Simulation summary

4H-SiC in No. 186, point defect Cd(Si), 4H polytype, charge 0, spin 1, on the hexagonal site of Si, about Cs symmetry, nucleus: Cd with 4 C at 2.11 to 2.20 Å, part of the defect, 2.18 Å from the atom with the most spin | DD-PBE0 on HSE06 geometries (remark: the isotropic part lacks core polarization) | isotropic ¹¹¹Cd hyperfine coupling a: 263 MHz | axial ¹¹¹Cd hyperfine coupling b (A∥ = a + 2b): 40.2 MHz
β-Si3N4(0001) with respective NH2 and NH surface densities of 6.0 and 6.0 nm⁻², reaction N-SiHCl2* + NH2 → N-SiCl2* + NH3 (hydrogen abstraction by a radical; following N-H* + SiHCl3 → N-SiHCl2* + HCl; the grafted Si is bonded to one NH of the surface), 1.50 nm² cell | rev-vdW-DF2//r²SCAN+rVV10 (remark: not checked against measurements) | reaction energy (from the separated reactants to the separated products): -1.01 eV | reaction energy (from the separated reactants to the adsorbed products, before desorption): -1.24 eV | desorption energy of the gaseous product: 0.24 eV
amorphous HfO2 bearing 6.7 fluorine atoms per square nanometer, surface Hf atom (bonded to 5 O and F, and to F of the adsorbate; 3.2 Å below the adsorbate-free surface's top heavy atom) beside reacted ClF3 (split into ClF2 (on Hf) and F (on Hf)), coverage 0.84 per nm² | PBEsol ΔSCF on r²SCAN+rVV10 geometries (remark: its lab check passed, but had no case like this; one small patch, and a learned potential made the glass; the surface is metastable, as it has a lower form; its calibration, in a metal, may not carry over; other products may be lower; less sure for a transition metal in a compound) | core-level Hf 4f7/2 binding energy (from the vacuum level of the adsorbate-free surface, calibrated to one measured line): 22.14 eV
zinc-blende BN, Be(B)–C(N) center, charge -1, spin 1/2, about C3v symmetry, nucleus: B with 4 N at 1.56 to 1.57 Å, 2.85 Å from the atom with the most spin, mean of 3 alike | HSE06 hybrid DFT (remark: in a test radical the isotropic part was over 25% off the all-electron value) | principal ¹¹B hyperfine value (smallest in size): 0.01 MHz | principal ¹¹B hyperfine value (middle in size): -2.19 MHz | principal ¹¹B hyperfine value (largest in size): -2.76 MHz | core-polarization part of the isotropic ¹¹B hyperfine coupling: 0.22 MHz
amorphous In-Ga-Zn oxide (In:Ga:Zn = 3:2:1), In atom (bonded to 5 O; 3.50 Å from the defect) at an O vacancy (charge 0; the missing O was bonded to 3 In; nearest metals In at 1.9 Å, In at 1.9 Å, In at 2.5 Å, In at 3.0 Å and Ga at 3.4 Å) | r2SCAN meta-GGA (remark: not checked against measurements; a learned potential made the glass; with the core hole its sign may differ) | initial-state In 1s binding-energy shift (relative to its element's mean in the defect-free film): -0.03 eV | initial-state In 1s binding-energy shift (relative to the same atom without the defect): 0.02 eV
surface reaction Ir(CF3C(O)CC(CF3)O)_ads → Ir_ads + CF3C(O)CC(CF3)O_ads on Ir(100) | optB88-vdW//rev-vdW-DF2 (remark: this method puts whole depositions too far uphill) | reaction energy (each species adsorbed separately): 0.03 eV
(101)-oriented alpha-cristobalite SiO2 with 4.9 Q3 Si-OH surface sites per nm², band of the rock of CH3 bonded to Si (the highest in wavenumber of 3 such; 3 modes per cell) at the reacting site before the step O-SiMe3* + SiH(NMe2)3 → O-SiH(NMe2)2* + SiMe3(NMe2) (earlier: SiMe3(NMe2) binds at O-H and loses NMe2 as HNMe2), 1.6 nm² cell | r²SCAN+rVV10 (remark: such values missed their lab check in r2SCAN+rVV10) | harmonic wavenumber of the band's lowest mode: 852 cm-1 | harmonic wavenumber of the band's highest mode: 875 cm-1 | harmonic wavenumber (as seen by a field normal to the surface): 873 cm-1 | harmonic wavenumber (as seen by a field parallel to the surface): 857 cm-1
shorted FeCAP made of (001)-oriented Pca21 Hf0.5Zr0.5O2 and Mo(110) electrodes, 8 cation planes thick, ordered alloy, at -2% biaxial strain, bcc Mo strained to fit the film, abrupt single-domain model, polarization counted from cubic fluorite | PBEsol on r²SCAN+rVV10 geometries (remark: the same calculation in r2SCAN+rVV10 missed its lab check; includes any change in the interface's bonding) | change in the electron barrier on polarization switching (pointing away from the electrode minus toward it): -0.24 eV
sulfur at the coincidence-lattice interface of ruthenium (0001) with the nitrogen-terminated (111) face of TiN, one solute atom per 1.01 nm², matched at 16:13 surface cells, rotated by 13.9°, TiN strained by 0.3% and 0.3% | r2SCAN meta-GGA (remark: this method missed its lab check; an idealized interface, with no sites tried inside the TiN) | Rice-Wang change in the work of separation per solute atom (negative if embrittling) (solute on the TiN fracture surface): 0.35 eV | change in the work of separation per area (solute on the TiN fracture surface): 0.06 J/m²
Hf in place of one Ti atom 0.6 Å below the Si/Ti-terminated C54-TiSi2(131) surface, axes a < b < c | rev-vdW-DF2 | height of Hf above the clean surface's top atoms: -0.47 Å | displacement of Hf from the lattice site: 0.15 Å | distance from Hf to the nearest Si: 2.60 Å | distance from Hf to the nearest Ti: 3.16 Å | Bader charge of Hf: 1.16 e | largest displacement of a host atom: 0.16 Å
wurtzite GaN in No. 186, Mn(Ga)–Zn(Ga) center, charge -1, spin 2, about Cs symmetry, nucleus: Mn with 4 N at 1.89 to 2.01 Å, part of the defect and with the most spin | PBEsol on HSE06 geometries | net spin on the atom (in its Voronoi cell): 3.554 electrons
Ag segregant at the O-terminated Mo(110)/SiO2(0001) coincidence interface (SiO2 as α-quartz), one solute atom per 1.19 nm², matched at 17:6 surface cells, rotated by 4.7°, SiO2 strained by -0.9% and -4.3% | RPBE (remark: not checked against measurements; an idealized interface, with no sites tried inside the SiO2; the partner has distorted) | segregation energy from a substitutional site in bulk Mo (negative if bound) (most stable site): -1.54 eV